Computed values

With DFT (PBEsol), we obtain for the (010) surface of GeSiO4 (Pc) (7.1 Å film) a conduction band minimum below the vacuum level of 5.02 eV.